| Crystal | Space group | Method | Result |
|---|---|---|---|
| Sr2Zn3(PO4)2(TeO3)2 | P2_1/c, No. 14 | r2SCAN | electric field gradient (EFG) Vzz at strontium nuclei 1.10 ×10²¹ V/m²; (Vxx − Vyy)/Vzz at the Sr site 0.79; absolute value of the nuclear quadrupole coupling constant of strontium 8.15 MHz; highest nuclear quadrupole resonance frequency of strontium 1.29 MHz; electric field gradient (EFG) Vzz at phosphorus nuclei -1.54 ×10²¹ V/m²; (Vxx − Vyy)/Vzz at the P site 0.98 |
| ScWReO8 | P3m1 | r2SCAN+rVV10 | electric field gradient (EFG) Vzz at scandium nuclei 1.34 ×10²¹ V/m²; (Vxx − Vyy)/Vzz at the Sc site 0.00; absolute value of the nuclear quadrupole coupling constant of scandium 7.13 MHz; highest nuclear quadrupole resonance frequency of scandium 1.53 MHz; electric field gradient (EFG) Vzz at tungsten nuclei 4.09 ×10²¹ V/m²; (Vxx − Vyy)/Vzz at the W site 0.00 |
| LiCdSBr | P3m1, No. 156 | r2SCAN+rVV10 | electric field gradient (EFG) Vzz at lithium nuclei -0.096 ×10²¹ V/m²; (Vxx − Vyy)/Vzz at the Li site 0.00; absolute value of the nuclear quadrupole coupling constant of lithium 0.093 MHz; highest nuclear quadrupole resonance frequency of lithium 0.047 MHz; electric field gradient (EFG) Vzz at cadmium nuclei 12.8 ×10²¹ V/m²; (Vxx − Vyy)/Vzz at the Cd site 0.00 |
| BaAg2AlS4 | I222 | r2SCAN | electric field gradient (EFG) Vzz at silver nuclei -8.56 ×10²¹ V/m²; (Vxx − Vyy)/Vzz at the Ag site 0.98; electric field gradient (EFG) Vzz at barium nuclei -3.20 ×10²¹ V/m²; (Vxx − Vyy)/Vzz at the Ba site 0.20; absolute value of the nuclear quadrupole coupling constant of barium 18.3 MHz; highest nuclear quadrupole resonance frequency of barium 9.19 MHz |
| CsPu3O9 | P-1 | r2SCAN+U | electric field gradient (EFG) Vzz at cesium nuclei 9.17 ×10²¹ V/m²; (Vxx − Vyy)/Vzz at the Cs site 0.20; absolute value of the nuclear quadrupole coupling constant of cesium 0.761 MHz; highest nuclear quadrupole resonance frequency of cesium 0.162 MHz |
| AgGeIO6 | P-31c, No. 163 | r2SCAN | electric field gradient (EFG) Vzz at silver nuclei -3.76 ×10²¹ V/m²; (Vxx − Vyy)/Vzz at the Ag site 0.00; electric field gradient (EFG) Vzz at germanium nuclei 1.93 ×10²¹ V/m²; (Vxx − Vyy)/Vzz at the Ge site 0.00; absolute value of the nuclear quadrupole coupling constant of germanium 9.17 MHz; highest nuclear quadrupole resonance frequency of germanium 1.53 MHz |
| Fe12CoGe3 | Pm-3m, No. 221 | r2SCAN | electric field gradient (EFG) Vzz at cobalt nuclei 0.00 ×10²¹ V/m²; electric field gradient (EFG) Vzz at germanium nuclei 0.15 ×10²¹ V/m²; (Vxx − Vyy)/Vzz at the Ge site 0.00; absolute value of the nuclear quadrupole coupling constant of germanium 0.704 MHz; highest nuclear quadrupole resonance frequency of germanium 0.117 MHz |
| Ba2(BO3)Cl | P-3m1 | r2SCAN | electric field gradient (EFG) Vzz at boron nuclei 2.68 ×10²¹ V/m²; (Vxx − Vyy)/Vzz at the B site 0.00; absolute value of the nuclear quadrupole coupling constant of boron 2.63 MHz; highest nuclear quadrupole resonance frequency of boron 1.32 MHz; electric field gradient (EFG) Vzz at oxygen nuclei -4.96 ×10²¹ V/m²; (Vxx − Vyy)/Vzz at the O site 0.81 |